Calculated properties

Q: What does r2SCAN+U give for monoclinic CoYbB5O10 (#14)?
A: The net magnetization is 0.00 Bohr magnetons per atom.

Q: What does DFT-r2SCAN give for monoclinic Cu3BaCs2F12 (#12)?
A: The net magnetization is 0.00 Bohr magnetons per atom.